Relaxed structures from a DFT study of an ordered alloy with P on 1 of 16 W sites in W (Im-3m); neutral W15P cell of symmetry Pm-3m, in tension along [100]

They can include metastable forms, forms that only their symmetry keeps from distorting, and reference structures, such as a clean host or a free molecule. Many lattices were held, and may come from another functional.

The crystal with its guest (W15P), relaxed in r2SCAN with the lattice free:
{"group": "Pm-3m", "cell": {"a": 6.298}, "sites": [["P", "1a", 0, 0, 0], ["W", "1b", 0.5, 0.5, 0.5], ["W", "3c", 0, 0.5, 0.5], ["W", "3d", 0, 0, 0.5], ["W", "8g", 0.2487, 0.2487, 0.2487]]}

The crystal with its guest (W15P), relaxed in r2SCAN with its tensile strain held at 1% and its other strains free:
{"group": "P4/mmm", "cell": {"a": 6.279, "c": 6.361}, "sites": [["P", "1a", 0, 0, 0], ["W", "1b", 0, 0, 0.5], ["W", "1c", 0.5, 0.5, 0], ["W", "1d", 0.5, 0.5, 0.5], ["W", "2e", 0, 0.5, 0.5], ["W", "2f", 0, 0.5, 0], ["W", "8r", 0.2488, 0.2488, 0.2488]]}

The crystal with its guest (W15P), relaxed in r2SCAN with its tensile strain held at 2.5% and its other strains free:
{"group": "P4/mmm", "cell": {"a": 6.25, "c": 6.455}, "sites": [["P", "1a", 0, 0, 0], ["W", "1b", 0, 0, 0.5], ["W", "1c", 0.5, 0.5, 0], ["W", "1d", 0.5, 0.5, 0.5], ["W", "2e", 0, 0.5, 0.5], ["W", "2f", 0, 0.5, 0], ["W", "8r", 0.2488, 0.2488, 0.2489]]}

The crystal with its guest (W15P), relaxed in r2SCAN with its tensile strain held at 5% and its other strains free:
{"group": "P4/mmm", "cell": {"a": 6.202, "c": 6.613}, "sites": [["P", "1a", 0, 0, 0], ["W", "1b", 0, 0, 0.5], ["W", "1c", 0.5, 0.5, 0], ["W", "1d", 0.5, 0.5, 0.5], ["W", "2e", 0, 0.5, 0.5], ["W", "2f", 0, 0.5, 0], ["W", "8r", 0.2487, 0.2487, 0.2491]]}

The crystal with its guest (W15P), relaxed in r2SCAN with its tensile strain held at 7.5% and its other strains free:
{"group": "P4/mmm", "cell": {"a": 6.153, "c": 6.77}, "sites": [["P", "1a", 0, 0, 0], ["W", "1b", 0, 0, 0.5], ["W", "1c", 0.5, 0.5, 0], ["W", "1d", 0.5, 0.5, 0.5], ["W", "2e", 0, 0.5, 0.5], ["W", "2f", 0, 0.5, 0], ["W", "8r", 0.2484, 0.2484, 0.2493]]}

The crystal with its guest (W15P), relaxed in r2SCAN with its tensile strain held at 10% and its other strains free:
{"group": "P4/mmm", "cell": {"a": 6.105, "c": 6.928}, "sites": [["P", "1a", 0, 0, 0], ["W", "1b", 0, 0, 0.5], ["W", "1c", 0.5, 0.5, 0], ["W", "1d", 0.5, 0.5, 0.5], ["W", "2e", 0, 0.5, 0.5], ["W", "2f", 0, 0.5, 0], ["W", "8r", 0.2484, 0.2484, 0.2496]]}

The crystal with its guest (W15P), relaxed in r2SCAN with its tensile strain held at 12.5% and its other strains free:
{"group": "P4/mmm", "cell": {"a": 6.051, "c": 7.085}, "sites": [["P", "1a", 0, 0, 0], ["W", "1b", 0, 0, 0.5], ["W", "1c", 0.5, 0.5, 0], ["W", "1d", 0.5, 0.5, 0.5], ["W", "2e", 0, 0.5, 0.5], ["W", "2f", 0, 0.5, 0], ["W", "8r", 0.2484, 0.2484, 0.2491]]}

The crystal with its guest (W15P), relaxed in r2SCAN with its tensile strain held at 15% and its other strains free:
{"group": "P4/mmm", "cell": {"a": 5.993, "c": 7.243}, "sites": [["P", "1a", 0, 0, 0], ["W", "1b", 0, 0, 0.5], ["W", "1c", 0.5, 0.5, 0], ["W", "1d", 0.5, 0.5, 0.5], ["W", "2e", 0, 0.5, 0.5], ["W", "2f", 0, 0.5, 0], ["W", "8r", 0.2486, 0.2486, 0.2474]]}

The crystal with its guest (W15P), relaxed in r2SCAN with its tensile strain held at 17.5% and its other strains free:
{"group": "P4/mmm", "cell": {"a": 5.928, "c": 7.4}, "sites": [["P", "1a", 0, 0, 0], ["W", "1b", 0, 0, 0.5], ["W", "1c", 0.5, 0.5, 0], ["W", "1d", 0.5, 0.5, 0.5], ["W", "2e", 0, 0.5, 0.5], ["W", "2f", 0, 0.5, 0], ["W", "8r", 0.2488, 0.2488, 0.2451]]}

The crystal with its guest (W15P), relaxed in r2SCAN with its tensile strain held at 16.25% and its other strains free:
{"group": "P4/mmm", "cell": {"a": 5.961, "c": 7.321}, "sites": [["P", "1a", 0, 0, 0], ["W", "1b", 0, 0, 0.5], ["W", "1c", 0.5, 0.5, 0], ["W", "1d", 0.5, 0.5, 0.5], ["W", "2e", 0, 0.5, 0.5], ["W", "2f", 0, 0.5, 0], ["W", "8r", 0.2487, 0.2487, 0.246]]}

The crystal with its guest (W15P), relaxed in r2SCAN with its tensile strain held at 13.93% and its other strains free:
{"group": "P4/mmm", "cell": {"a": 6.019, "c": 7.175}, "sites": [["P", "1a", 0, 0, 0], ["W", "1b", 0, 0, 0.5], ["W", "1c", 0.5, 0.5, 0], ["W", "1d", 0.5, 0.5, 0.5], ["W", "2e", 0, 0.5, 0.5], ["W", "2f", 0, 0.5, 0], ["W", "8r", 0.2485, 0.2485, 0.2481]]}

The crystal with its guest (W15P), relaxed in PBEsol with the lattice free:
{"group": "Pm-3m", "cell": {"a": 6.274}, "sites": [["P", "1a", 0, 0, 0], ["W", "1b", 0.5, 0.5, 0.5], ["W", "3c", 0, 0.5, 0.5], ["W", "3d", 0, 0, 0.5], ["W", "8g", 0.2485, 0.2485, 0.2485]]}

The crystal with its guest (W15P), relaxed in PBEsol with its tensile strain held at 1% and its other strains free:
{"group": "P4/mmm", "cell": {"a": 6.254, "c": 6.337}, "sites": [["P", "1a", 0, 0, 0], ["W", "1b", 0, 0, 0.5], ["W", "1c", 0.5, 0.5, 0], ["W", "1d", 0.5, 0.5, 0.5], ["W", "2e", 0, 0.5, 0.5], ["W", "2f", 0, 0.5, 0], ["W", "8r", 0.2485, 0.2485, 0.2485]]}

The crystal with its guest (W15P), relaxed in PBEsol with its tensile strain held at 2.5% and its other strains free:
{"group": "P4/mmm", "cell": {"a": 6.225, "c": 6.431}, "sites": [["P", "1a", 0, 0, 0], ["W", "1b", 0, 0, 0.5], ["W", "1c", 0.5, 0.5, 0], ["W", "1d", 0.5, 0.5, 0.5], ["W", "2e", 0, 0.5, 0.5], ["W", "2f", 0, 0.5, 0], ["W", "8r", 0.2486, 0.2486, 0.2485]]}

The crystal with its guest (W15P), relaxed in PBEsol with its tensile strain held at 5% and its other strains free:
{"group": "P4/mmm", "cell": {"a": 6.175, "c": 6.588}, "sites": [["P", "1a", 0, 0, 0], ["W", "1b", 0, 0, 0.5], ["W", "1c", 0.5, 0.5, 0], ["W", "1d", 0.5, 0.5, 0.5], ["W", "2e", 0, 0.5, 0.5], ["W", "2f", 0, 0.5, 0], ["W", "8r", 0.2484, 0.2484, 0.2486]]}

The crystal with its guest (W15P), relaxed in PBEsol with its tensile strain held at 7.5% and its other strains free:
{"group": "P4/mmm", "cell": {"a": 6.125, "c": 6.745}, "sites": [["P", "1a", 0, 0, 0], ["W", "1b", 0, 0, 0.5], ["W", "1c", 0.5, 0.5, 0], ["W", "1d", 0.5, 0.5, 0.5], ["W", "2e", 0, 0.5, 0.5], ["W", "2f", 0, 0.5, 0], ["W", "8r", 0.2483, 0.2483, 0.2486]]}

The crystal with its guest (W15P), relaxed in PBEsol with its tensile strain held at 10% and its other strains free:
{"group": "P4/mmm", "cell": {"a": 6.074, "c": 6.901}, "sites": [["P", "1a", 0, 0, 0], ["W", "1b", 0, 0, 0.5], ["W", "1c", 0.5, 0.5, 0], ["W", "1d", 0.5, 0.5, 0.5], ["W", "2e", 0, 0.5, 0.5], ["W", "2f", 0, 0.5, 0], ["W", "8r", 0.2482, 0.2482, 0.2485]]}

The crystal with its guest (W15P), relaxed in PBEsol with its tensile strain held at 15% and its other strains free:
{"group": "P4/mmm", "cell": {"a": 5.958, "c": 7.215}, "sites": [["P", "1a", 0, 0, 0], ["W", "1b", 0, 0, 0.5], ["W", "1c", 0.5, 0.5, 0], ["W", "1d", 0.5, 0.5, 0.5], ["W", "2e", 0, 0.5, 0.5], ["W", "2f", 0, 0.5, 0], ["W", "8r", 0.2485, 0.2485, 0.2457]]}

The crystal with its guest (W15P), relaxed in PBEsol with its tensile strain held at 12.5% and its other strains free:
{"group": "P4/mmm", "cell": {"a": 6.019, "c": 7.058}, "sites": [["P", "1a", 0, 0, 0], ["W", "1b", 0, 0, 0.5], ["W", "1c", 0.5, 0.5, 0], ["W", "1d", 0.5, 0.5, 0.5], ["W", "2e", 0, 0.5, 0.5], ["W", "2f", 0, 0.5, 0], ["W", "8r", 0.2482, 0.2482, 0.2474]]}

The crystal with its guest (W15P), relaxed in RPBE with the lattice free:
{"group": "Pm-3m", "cell": {"a": 6.359}, "sites": [["P", "1a", 0, 0, 0], ["W", "1b", 0.5, 0.5, 0.5], ["W", "3c", 0, 0.5, 0.5], ["W", "3d", 0, 0, 0.5], ["W", "8g", 0.2486, 0.2486, 0.2486]]}

The crystal with its guest (W15P), relaxed in RPBE with its tensile strain held at 1% and its other strains free:
{"group": "P4/mmm", "cell": {"a": 6.339, "c": 6.422}, "sites": [["P", "1a", 0, 0, 0], ["W", "1b", 0, 0, 0.5], ["W", "1c", 0.5, 0.5, 0], ["W", "1d", 0.5, 0.5, 0.5], ["W", "2e", 0, 0.5, 0.5], ["W", "2f", 0, 0.5, 0], ["W", "8r", 0.2486, 0.2486, 0.2487]]}

The crystal with its guest (W15P), relaxed in RPBE with its tensile strain held at 2.5% and its other strains free:
{"group": "P4/mmm", "cell": {"a": 6.31, "c": 6.518}, "sites": [["P", "1a", 0, 0, 0], ["W", "1b", 0, 0, 0.5], ["W", "1c", 0.5, 0.5, 0], ["W", "1d", 0.5, 0.5, 0.5], ["W", "2e", 0, 0.5, 0.5], ["W", "2f", 0, 0.5, 0], ["W", "8r", 0.2487, 0.2487, 0.2487]]}

The crystal with its guest (W15P), relaxed in RPBE with its tensile strain held at 5% and its other strains free:
{"group": "P4/mmm", "cell": {"a": 6.26, "c": 6.677}, "sites": [["P", "1a", 0, 0, 0], ["W", "1b", 0, 0, 0.5], ["W", "1c", 0.5, 0.5, 0], ["W", "1d", 0.5, 0.5, 0.5], ["W", "2e", 0, 0.5, 0.5], ["W", "2f", 0, 0.5, 0], ["W", "8r", 0.2485, 0.2485, 0.2489]]}

The crystal with its guest (W15P), relaxed in RPBE with its tensile strain held at 7.5% and its other strains free:
{"group": "P4/mmm", "cell": {"a": 6.208, "c": 6.836}, "sites": [["P", "1a", 0, 0, 0], ["W", "1b", 0, 0, 0.5], ["W", "1c", 0.5, 0.5, 0], ["W", "1d", 0.5, 0.5, 0.5], ["W", "2e", 0, 0.5, 0.5], ["W", "2f", 0, 0.5, 0], ["W", "8r", 0.2483, 0.2483, 0.249]]}

The crystal with its guest (W15P), relaxed in RPBE with its tensile strain held at 10% and its other strains free:
{"group": "P4/mmm", "cell": {"a": 6.158, "c": 6.995}, "sites": [["P", "1a", 0, 0, 0], ["W", "1b", 0, 0, 0.5], ["W", "1c", 0.5, 0.5, 0], ["W", "1d", 0.5, 0.5, 0.5], ["W", "2e", 0, 0.5, 0.5], ["W", "2f", 0, 0.5, 0], ["W", "8r", 0.2482, 0.2482, 0.2491]]}

The crystal with its guest (W15P), relaxed in RPBE with its tensile strain held at 12.5% and its other strains free:
{"group": "P4/mmm", "cell": {"a": 6.102, "c": 7.154}, "sites": [["P", "1a", 0, 0, 0], ["W", "1b", 0, 0, 0.5], ["W", "1c", 0.5, 0.5, 0], ["W", "1d", 0.5, 0.5, 0.5], ["W", "2e", 0, 0.5, 0.5], ["W", "2f", 0, 0.5, 0], ["W", "8r", 0.2484, 0.2484, 0.2482]]}

The crystal with its guest (W15P), relaxed in RPBE with its tensile strain held at 15% and its other strains free:
{"group": "P4/mmm", "cell": {"a": 6.043, "c": 7.313}, "sites": [["P", "1a", 0, 0, 0], ["W", "1b", 0, 0, 0.5], ["W", "1c", 0.5, 0.5, 0], ["W", "1d", 0.5, 0.5, 0.5], ["W", "2e", 0, 0.5, 0.5], ["W", "2f", 0, 0.5, 0], ["W", "8r", 0.2485, 0.2485, 0.2466]]}

The crystal with its guest (W15P), relaxed in RPBE with its tensile strain held at 17.5% and its other strains free:
{"group": "P4/mmm", "cell": {"a": 5.977, "c": 7.472}, "sites": [["P", "1a", 0, 0, 0], ["W", "1b", 0, 0, 0.5], ["W", "1c", 0.5, 0.5, 0], ["W", "1d", 0.5, 0.5, 0.5], ["W", "2e", 0, 0.5, 0.5], ["W", "2f", 0, 0.5, 0], ["W", "8r", 0.2489, 0.2489, 0.2443]]}

The crystal with its guest (W15P), relaxed in RPBE with its tensile strain held at 13.3% and its other strains free:
{"group": "P4/mmm", "cell": {"a": 6.084, "c": 7.204}, "sites": [["P", "1a", 0, 0, 0], ["W", "1b", 0, 0, 0.5], ["W", "1c", 0.5, 0.5, 0], ["W", "1d", 0.5, 0.5, 0.5], ["W", "2e", 0, 0.5, 0.5], ["W", "2f", 0, 0.5, 0], ["W", "8r", 0.2484, 0.2484, 0.2477]]}
